DFT results

At the transition-state theory on r2SCAN+rVV10 (no better than guessing on published processes) level, the initial uptake of (2,4-dimethylpentadienyl)(ethylcyclopentadienyl)ruthenium after the inhibitor trimethoxy(propyl)silane (100 Pa; a layer with a one-molecule gap in each cell wherever it stays) on bare (100)-oriented TiN relative to amorphous Si3N4 with surface group densities of 4.3 nm⁻² for NH2 and 4.3 nm⁻² for NH (precursor at 10 Pa) (remark: this method missed its lab check on sticking probabilities; first steps on ideal surfaces, not a film's selectivity; one patch of a glass that a learned potential made; the limits are for a further step that takes 1 s or no time; the slab has a lower form; this approach missed its lab check on selectivity) shows a log₁₀ of uptake rate on TiN(100) over Si3N4 (lower limit, 250 °C) of 7.8, a log₁₀ of uptake rate on TiN(100) over Si3N4 (lower limit, 350 °C) of 3.8, an upper end of the estimated range of log10 of the TiN(100)-to-Si3N4 uptake rate ratio at 250 °C of 10.3 and an upper end of the estimated range of log10 of the TiN(100)-to-Si3N4 uptake rate ratio at 350 °C of 7.6.